First-principles data

sX-LDA run on tantalum vanadium oxide TaVO5 (P4/n), (100) face, 10.2 Å film (remark: doubtful: the cell's symmetry or starting geometry may have kept it from a lower structure) finished: VBM depth below vacuum = 8.60 eV
HSE06 hybrid DFT run on IrAsTe (P213), (001) surface, 6.2 Å film finished: VBM depth below vacuum = 5.25 eV
N12 run on YFBr2 (P6_3/mmc), 2D sheet, 2 layers finished: VBM depth below vacuum = 7.29 eV
GGA-PBEsol run on Mo2SSeTe2, 2D sheet (remark: doubtful) finished: VBM depth below vacuum = 5.13 eV